Computed values

Formula	Space group	System	Method	Remark	Result
PtSbS	P213	neutral Sb vacancy, 24-atom cell, from the pure elements	TM	doubtful: it includes the strain energy of another functional's geometry	energy of formation 2.39 eV
orthorhombic Au3 Ba3 Ge1 In6 Si2	Fmm2	-	PET-OMat-S (machine-learned potential)	-	formation energy from the elements -0.48 eV/atom
monoclinic Br4 Cl2 Re1 Tl2	C2/m	(110) facet, film thickness 17.2 Å	r²SCAN	not the ground state	CBM depth below vacuum 4.69 eV
tetragonal Fe1 Pt5 Zn4	P4/mmm	(110) facet, film thickness 7.9 Å	HSE12	-	net magnetization 0.37 μB/atom
monoclinic ordered AlP$_{0.8}$Sb$_{0.2}$	Cm	-	mBEEF	-	calculated largest energy gap near the Fermi level 1.174 eV; calculated energy gap between occupied and unoccupied states 1.174 eV
monoclinic Ca1 Cs2 S4 Zn2	C2/m	-	PET-OMAD-S+D3(BJ) (machine-learned potential)	-	cell volume per atom 24.2 Å3/atom
Sr2LaInTe4	P2/m	neutral Sr vacancy (site 1 of 2), 32-atom cell	WC	doubtful: the moment doesn't fit the electron count, so bands are partly filled on this k-mesh	net spin magnetisation per cell 0.697 μB; maximum spin magnetic moment on a single atom 0.098 μB
trigonal Bi2 Ni1 Pt1	P$\bar{3}$m1	-	vdW-DF-C09	-	formation energy from the elements -0.02 eV/atom